{"compound": "ZrCuGa2", "space_group": "P4/nmm", "method": "GGA-PBEsol", "density [g/cm³]": 7.583, "mean distance to the nearest neighbour [Å]": 2.664, "lattice constant a [Å]": 3.913, "lattice constant c [Å]": 8.414, "mean distance from the Ga site to its first shell of neighbours [Å]": 2.766}
{"compound": "SRO (SrRuO3)", "space_group": "Cmcm", "method": "GGA-PBEsol", "density [g/cm³]": 6.646, "mean distance to the nearest neighbour [Å]": 2.087, "lattice constant a [Å]": 3.207, "lattice constant b [Å]": 9.984, "lattice constant c [Å]": 7.389, "shortest distance from Ru to another atom [Å]": 1.934, "experiment": "SrRuO3 (orthorhombic, Pnma): density 6.484 g/cm³"}
{"compound": "MgZnO2", "space_group": "Pmm2", "system": "chemically ordered, Pmm2", "method": "r²SCAN", "density [g/cm³]": 4.269, "mean distance to the nearest neighbour [Å]": 1.968, "lattice constant a [Å]": 3.226, "lattice constant b [Å]": 9.656, "lattice constant c [Å]": 4.558}
{"compound": "Zr3Si3C4Ge2", "space_group": "P3m1", "method": "rev-vdW-DF2", "density [g/cm³]": 4.797, "mean distance to the nearest neighbour [Å]": 2.102, "lattice constant a [Å]": 3.340, "lattice constant c [Å]": 19.75, "mean distance from the Zr site to its first shell of neighbours [Å]": 2.135}
{"compound": "SnGe7", "space_group": "P-43m", "method": "GGA-PBE", "density [g/cm³]": 5.119, "mean distance to the nearest neighbour [Å]": 2.534, "lattice constant a [Å]": 5.881, "mean distance from the Sn site to its 4 nearest neighbours [Å]": 2.628}
{"compound": "Y2TiAlO6", "space_group": "P4/mmm", "method": "r²SCAN", "density [g/cm³]": 5.359, "mean distance to the nearest neighbour [Å]": 2.017, "lattice constant a [Å]": 5.331, "lattice constant c [Å]": 3.801, "mean distance from the Y site to its 12 nearest neighbours [Å]": 2.673}
{"compound": "InNaSe", "space_group": "P4/mmm", "method": "GGA-PBE", "density [g/cm³]": 3.756, "mean distance to the nearest neighbour [Å]": 2.829, "lattice constant a [Å]": 4.157, "lattice constant c [Å]": 5.546, "mean distance from the Se site to its 6 nearest neighbours [Å]": 2.884}
{"compound": "Ru2Ni", "space_group": "Fm-3m", "method": "GGA-PBEsol", "density [g/cm³]": 10.25, "mean distance to the nearest neighbour [Å]": 2.394, "lattice constant a [Å]": 5.528, "mean distance from the Ru site to its 4 nearest neighbours [Å]": 2.394}
{"compound": "PbAl2SnO6", "space_group": "Imm2", "method": "GGA-PBE", "density [g/cm³]": 7.152, "mean distance to the nearest neighbour [Å]": 1.975, "lattice constant a [Å]": 5.540, "lattice constant b [Å]": 7.586, "lattice constant c [Å]": 5.258, "mean distance from the Sn site to its 5 nearest neighbours [Å]": 2.123}
{"compound": "strontium titanium oxide (SrTiO3)", "space_group": "Amm2", "method": "GGA-PBE", "density [g/cm³]": 4.941, "mean distance to the nearest neighbour [Å]": 2.062, "lattice constant a [Å]": 3.930, "lattice constant b [Å]": 5.592, "lattice constant c [Å]": 5.612, "shortest distance from Ti to another atom [Å]": 1.885, "experiment": "SrTiO3 (Pm-3m): density 5.13 g/cm³ (synthetic)"}
{"compound": "VMoSSe3", "space_group": "P3m1", "method": "rVV10", "density [g/cm³]": 5.615, "mean distance to the nearest neighbour [Å]": 2.505, "lattice constant a [Å]": 3.330, "lattice constant c [Å]": 12.80, "mean distance from the V site to its 6 nearest neighbours [Å]": 2.516}
{"compound": "HfNbN2", "space_group": "Pmmn", "method": "GGA-PBEsol", "density [g/cm³]": 11.41, "mean distance to the nearest neighbour [Å]": 2.210, "lattice constant a [Å]": 3.034, "lattice constant b [Å]": 5.451, "lattice constant c [Å]": 5.269, "mean distance from the Nb site to its 6 nearest neighbours [Å]": 2.203}
{"compound": "Sr2PbZrO6", "space_group": "P4/mmm", "method": "GGA-PBEsol", "density [g/cm³]": 6.489, "mean distance to the nearest neighbour [Å]": 2.246, "lattice constant a [Å]": 4.185, "lattice constant c [Å]": 8.322, "mean distance from the Zr site to its 6 nearest neighbours [Å]": 2.075}
{"compound": "TaWMo3Cu", "space_group": "R3m", "method": "DFT-LDA", "density [g/cm³]": 13.09, "mean distance to the nearest neighbour [Å]": 2.648, "lattice constant a [Å]": 4.988, "lattice constant c [Å]": 12.65, "mean distance from the Mo site to its 6 nearest neighbours [Å]": 2.513}
{"compound": "KScNb2O6", "space_group": "P4/mmm", "method": "GGA-PBE", "density [g/cm³]": 4.734, "mean distance to the nearest neighbour [Å]": 2.147, "lattice constant a [Å]": 4.020, "lattice constant c [Å]": 7.940, "mean distance from the Nb site to its 6 nearest neighbours [Å]": 2.007}
{"compound": "Sc2GaAl2As5", "space_group": "Imm2", "method": "GGA-PBEsol", "density [g/cm³]": 3.959, "mean distance to the nearest neighbour [Å]": 2.491, "lattice constant a [Å]": 4.061, "lattice constant b [Å]": 21.25, "lattice constant c [Å]": 5.719, "mean distance from the As site to its 4 nearest neighbours [Å]": 2.527}